near-interface N dangling bond with mixed back bonds (two Ga, one Al) for Si3N4 on polar-oriented Al0.25Ga0.75N, 0.8 Å into the Al0.25Ga0.75N from interface 2, the N face, (000-1), of Al0.25Ga0.75N against Si3N4, total charge +1, reaction: N-H + H on an anion → bare N + H2
functional: HISS
remark: one path at one site in one model; an end point may not be fully relaxed; the path dips below its start; not checked against measurements
energy of the initial structure minus the summed energies of a lone neutral dangling bond, a gas-phase H2 molecule and a hole at the Al0.25Ga0.75N VB maximum: -6.67 eV